DFT results

* (101) surface of α-cristobalite SiO2 with a single-silanol density of 4.9 nm⁻², C atom (in C8H21HfN2; bonded to 2 H, N and C; C-N 1.45 Å, C-C 1.53 Å) of the adsorbed product of the step O-Hf(NEt2)3* → O-HfH(NEt2)2* + EtN=CHMe (earlier: Hf(NEt2)4 binds at O-H and loses NEt2 as HNEt2), surface coverage 0.61 nm⁻²: HSE06 ΔSCF on r²SCAN+rVV10 geometries (remark: not checked against measurements; the product may have lower forms) core-level C 1s binding-energy shift (relative to C bonded to 2 H, N and C in gaseous Hf(NEt2)4) 0.59 eV
* bare RuAl (110) substrate, C atom (in C4H4S; bonded to H and 2 C, and to Al and Ru of the surface) of reacted thiophene (rearranged), surface coverage 1.00 nm⁻²: PBEsol ΔSCF on r²SCAN+rVV10 geometries (remark: not checked against measurements; other products may be lower) core-level C 1s binding-energy shift (relative to C bonded to H and 2 C in gaseous thiophene, after adding the adsorbate-free surface's work function) -1.04 eV
* hydroxylated monoclinic HfO2(-111), with 2.3 terminal OH and 2.3 bridging OH per nm², C atom (bonded to H, N and C; one of 2 alike) of intact adsorbed pyridine, coverage 0.76 per nm²: PBEsol ΔSCF on r²SCAN+rVV10 geometries (remark: not checked against measurements) core-level C 1s binding-energy shift (relative to C bonded to H, N and C in gaseous pyridine) -0.04 eV
* p(2×1)-O/Mo(110) (0.5 ML, threefold hollow), C atom (bonded to 2 H and C, and to 3 Mo of the surface) of intact adsorbed C2H4, surface coverage 0.89 nm⁻²: PBEsol ΔSCF on r²SCAN+rVV10 geometries (remark: not checked against measurements; a bond of the surface opens) C 1s core-electron binding energy shift (ΔCEBE) from C attached to 2 H and another C in an isolated C2H4 molecule, with the adsorbate-free slab's work function added -1.62 eV
* hydroxylated α-Al2O3(0001), with 15.3 bridging OH per nm², C atom (in C6H6N; bonded to N and 2 C) of the adsorbed product of the step OH* + aniline → NHPh* + H2O, coverage 0.73 per nm²: PBEsol ΔSCF on r²SCAN+rVV10 geometries (remark: not checked against measurements; the product may have lower forms) ΔBE(C 1s) vs. C bonded to N and 2 C in C6H5NH2(g) -1.76 eV
* O(2×2)/Ru(0001) surface with hcp-site O at 1/4 ML coverage, C atom (bonded to 2 H and O, and to Ru of the surface) of intact adsorbed HCHO, surface coverage 0.99 nm⁻²: RPBE ΔSCF on r²SCAN+rVV10 geometries (remark: not checked against measurements) ΔBE(C 1s) vs. C bonded to 2 H and O in HCHO(g) (adsorbate-free surface work function added) -5.37 eV
* clean (100) surface of silicon with p(2×2) ordering of buckled dimers, C atom (in C9H24HfN3; bonded to 3 H and N; one of 3 alike) of the adsorbed product of the step Hf(NEtMe)4 → Hf(NEtMe)3* + NEtMe*, surface coverage 0.85 nm⁻²: HSE06 ΔSCF on r²SCAN+rVV10 geometries (remark: not checked against measurements; the product may have lower forms) ΔBE(C 1s) relative to C bonded to 3 H and 1 N in Hf(NEtMe)4(g) 0.22 eV
* clean Cu(111), C atom (bonded to 3 H and Si; one of 3 alike) of intact adsorbed SiMe3Cl, surface coverage 1.14 nm⁻²: r²SCAN ΔSCF on r²SCAN+rVV10 geometries (remark: not checked against measurements; the hole is probably overscreened in this small cell) binding-energy shift ΔEB of the C 1s level from that of C bound to 3 H and Si in gaseous (CH3)3SiCl after addition of the adsorbate-free surface's work function φ -0.90 eV, final-state (screening) part of the C 1s shift (relative to C bonded to 3 H and Si in gaseous SiMe3Cl, after adding the adsorbate-free surface's work function) -1.80 eV
* 4H-SiC(11-20)/SiO2 interface structure, C atom (bonded to 4 Si at 1.85 to 2.12 Å; 3.0 Å from the defect's centre; 5.2 Å into the 4H-SiC from the interface) at a C vacancy (charge -2; 3.8 Å into the 4H-SiC from the interface) in a stack: PBEsol ΔSCF on HSE06 geometries (remark: atoms' shifts narrowly missed their lab check; one small model of the interface) C 1s binding energy shift with respect to the same atom without the defect -1.27 eV, initial-state C 1s binding energy shift relative to the same atom in the defect-free structure -1.06 eV, ΔEB^final(C 1s), screening term only, vs. the same atom without the defect -0.21 eV